Computed values

compound; symmetry; theory; directionally averaged hole effective mass (harmonic mean) [m_e]
TiP2S6; Fdd2, orthorhombic; DFT-PBEsol; 1.359